Computed values

Those unreacted O-H bonds that were held in place (2 per cell) around the step Hf-O-H* + AlMe3 → Hf-O-AlMe2* + CH4 (earlier: HfCl4 binds at O-H and loses Cl as HCl, then H2O replaces the grafted group's Cl with OH, releasing HCl (three times)) on OH-terminated α-cristobalite SiO<sub>2</sub>(101) with 4.9 single Si-OH groups per nm² (1.6 nm² surface cell) was studied in finite-field PBEsol (remark: not checked against measurements; the product may have lower forms; each bond is taken as a local mode), where its total IR intensity of their stretching modes after the reaction step (electric field normal to the surface) equals 17 km/mol.

Those unreacted Si-H bonds that were held in place (9 per cell) around the step SiH4(g) → SiH3* + H* (at two bonded surface atoms (bare Ge and bare Ge)) on otherwise hydrogen-terminated Si(110) surface (1.3 nm² surface cell) was studied in finite-field PBEsol (remark: not checked against measurements; the product may have lower forms; each bond is taken as a local mode), where its total IR intensity of their stretching modes after the reaction step (electric field normal to the surface) equals 55 km/mol.

Those unreacted O-H bonds that were held in place (17 per cell) around the step O-H* + O-SiMe2(NMe2)* → (O)2SiMe2* + HNMe2 (earlier: SiMe2(NMe2)2 binds at O-H and loses NMe2 as HNMe2) on hydroxyl-terminated α-Al<sub>2</sub>O<sub>3</sub>(0001) (15.3 μ-OH/nm²) (1.4 nm² surface cell) was studied in finite-field PBEsol (remark: not checked against measurements; each bond is taken as a local mode), where its pre-reaction IR intensity summed over their stretching modes, with the field perpendicular to the surface equals 63 km/mol.

Those unreacted O-H bonds that were held in place (2 per cell) around the step O-H* + MoO2Cl2 → O-MoO2Cl* + HCl on hydroxylated monoclinic HfO2(001), with 7.6 bridging OH per nm² (1.1 nm² cell) was studied in finite-field PBEsol (remark: not checked against measurements; the product may have lower forms; each bond is taken as a local mode), where its total IR intensity of their stretching modes after the reaction step (electric field normal to the surface) equals 19 km/mol.